Computed values

* Ba2PbHf3O9 (space group P4/mmm, No. 123), -0.75% equibiaxial strain in (110): PBE ε⊥ (normal to the (110) plane) 0.518 %
* ScBiO2Te (space group I4mm), -2% biaxial strain in the (110) plane: PBEsol ε⊥ (normal to the (110) plane) 1.139 %
* ordered In0.75Ga0.25Te (space group I422, No. 97), +3% equibiaxial strain in (110): r2SCAN ε⊥ (normal to the (110) plane) -1.718 %
* PtMn (space group P4/mmm), +1% biaxial strain in the (110) plane: PBEsol (remark: not the ground state) ε⊥ (normal to the (110) plane) -1.113 %
* CuAu-ordered InGaSb2 (space group P-4m2), -4.5% biaxial strain in the (110) plane: PBE ε⊥ (normal to the (110) plane) 4.261 %
* Pb2HfZrO6 (space group P4mm, No. 99), -0.8% equibiaxial strain in (110): r2SCAN ε⊥ (normal to the (110) plane) 0.522 %
* SnSi2 (space group I-4m2, No. 119), +1.6% equibiaxial strain in (110): r2SCAN ε⊥ (normal to the (110) plane) -1.292 %
* tetragonal rutile SnO2, +1% equibiaxial strain in (110): r2SCAN ε⊥ (normal to the (110) plane) -0.379 %
* Mg3FeTe4 (space group P-4m2, No. 115), +1.2% equibiaxial strain in (110): LDA ε⊥ (normal to the (110) plane) -1.725 %
* HfZrSi2O8 (space group I-4m2, No. 119), +0.5% equibiaxial strain in (110): PBE ε⊥ (normal to the (110) plane) -0.583 %
* Pb2HfNbO6 (space group P4/mmm, No. 123), -1.2% equibiaxial strain in (110): PBEsol ε⊥ (normal to the (110) plane) 0.829 %
* V3Mn3Ga2N2 (space group P-4m2, No. 115), -1% equibiaxial strain in (110): PBE ε⊥ (normal to the (110) plane) 0.904 %